Calculated properties

La2PdPt (Amm2)
functional: r2SCAN
main component V_zz of the EFG tensor at Pt: 13.1 ×10²¹ V/m²
EFG asymmetry parameter η at the Pt site: 0.50

CaMg2Pt2 (P4/mbm)
functional: r2SCAN
main component V_zz of the EFG tensor at Pt: -30.7 ×10²¹ V/m²
EFG asymmetry parameter η at the Pt site: 0.25